adsorbate-free Cu(111) against model SiOCH (methylated a-SiO2, 2.8 Si-bound CH3 and 1.4 OH per square nanometre), initial uptake of HfCl4 after the inhibitor acetic acid (100 Pa; a layer with a one-molecule gap in each cell wherever it stays, which leaves SiOCH with none), P_prec = 10 Pa by transition-state theory on rev-vdW-DF2//r²SCAN+rVV10 (no better than guessing on published processes) (remark: this method missed its lab check on sticking probabilities; first steps on ideal surfaces, not a film's selectivity; one patch of a glass that a learned potential made; the slab may have a lower form; this approach missed its lab check on selectivity; uptake on Cu(111) is rough) → orders of magnitude by which uptake on Cu(111) is faster than on SiOCH at 150 °C 1.5, orders of magnitude by which uptake on Cu(111) is faster than on SiOCH at 250 °C 2.0